DFT results

crystal  symmetry  theory  remark  result  lab value
monoclinic BaMgVF₆  No. 14  r2SCAN+U  -  volume per atom 14.3 A^3/atom  -
monoclinic Zr₂GeO₆  No. 14  r2SCAN  -  enthalpy of formation -3.10 eV/atom  -
monoclinic NbPdS₃  No. 6  r2SCAN+rVV10  -  volume per atom 18.8 A^3/atom  -
MgFe2Ni3Sb3  P63mc  r2SCAN  the magnetic order is undecided  net magnetic moment μ 0.88 μB per atom  -
monoclinic Ba₂MoN₂  No. 12  r2SCAN  -  volumetric mass density 5.53 g cm⁻³; decomposition energy ΔEd (compound minus competing phases) 169 meV per atom; E_coh 4.55 eV/atom  -
trigonal 1:1 nickel phyllosilicate  No. 157  r2SCAN+U  the magnetic order is undecided  largest site-resolved magnetic moment 1.71 μ_B; magnetization 0.39 T; energy advantage of parallel spin alignment over the best alternative arrangement 0.0 meV per magnetic atom  -
pyrochlore bismuth pyrotitanate  -  r2SCANh  -  theoretical VBM–CBM gap 3.78 eV  band gap = 3.0 eV
triclinic PdIn₂SiSe₆  No. 2  r2SCAN+rVV10  -  enthalpy of formation -0.54 eV/atom  -
cubic Sr₂Ru₂O₇  No. 227  r2SCAN  -  net magnetic moment μ 0.02 μB per atom  -
monoclinic SrSc₃As₃  No. 12  r2SCAN  -  enthalpy of formation -1.38 eV/atom  -
monoclinic MgSi₃  No. 11  r2SCAN  -  volumetric mass density 2.21 g cm⁻³; decomposition energy ΔEd (compound minus competing phases) 59 meV per atom; E_coh 3.95 eV/atom; density of states at the Fermi level 0.04 per eV per atom  -
orthorhombic arsenic(III) selenide  No. 60  r2SCAN  -  bulk modulus B 10 GPa  As2Se3 (amorphous): bulk modulus = 14 GPa